Calculated properties

transition-state theory on r2SCAN+rVV10 run on a single Cu adatom on Al(111) with Ti in a quarter of its top layer (remark: not checked against measurements; the adatom is metastable, as it's lower once it enters or rearranges the surface; the added element's arrangement is assumed) finished: rate per path of hopping in the easiest direction (25 °C) = 1.1e+09 s⁻¹, rate per path of hopping in the easiest direction (100 °C) = 4.9e+09 s⁻¹, rate per path of hopping in the easiest direction (250 °C) = 2.6e+10 s⁻¹, rate per path of hopping in the easiest direction (400 °C) = 6.7e+10 s⁻¹